HSE06 on r2SCAN geometries run on InGaZnO4 (amorphous), O atom (bonded to 2 In and 1 Zn; to 2 In and 2 Zn without the defect; 1.79 Å from the defect) at an O vacancy (charge 0; the missing O was bonded to 3 In and 1 Ga; nearest metals In at 1.9 Å, In at 2.0 Å, In at 2.5 Å, Ga at 2.5 Å and Ga at 2.9 Å) (remark: such values missed their lab check; a learned potential made the glass) finished: ¹⁷O quadrupolar coupling constant C_Q = 4.58 MHz